DFT results

We ran DFT (PBEsol) on ordered In0.5Ga0.5P [P3m1] and found that its lowest optical-branch frequency at the BZ center (negative for an imaginary mode) is 60.26 1/cm.

We ran DFT (PBEsol) on Mn4SnC2As [P-6m2] (remark: not the ground state) and found that its DOS near E_F (about ±0.2 eV) is 0.601 states/eV per atom, its spin polarisation in the vicinity of the Fermi level is -43.42 %, its maximum atom-resolved spin moment is 1.905 Bohr magnetons, its MCA energy (positive for easy-axis anisotropy) is -0.028 meV atom⁻¹, its magnetocrystalline anisotropy energy per unit volume (positive values favor an easy axis) is -0.393 MJ/m³ and its orbital magnetic moment of the most magnetic element is 0.006 Bohr magnetons.

We ran HSE06 hybrid DFT on V2PdAg [P4/mmm] and found that its lowest optical-branch frequency at the BZ center (negative for an imaginary mode) is 78.96 1/cm.

We ran PBEsol+SOC on Au5Al [P4/mmm] and found that its DOS near E_F (about ±0.2 eV) is 0.290 states/eV per atom.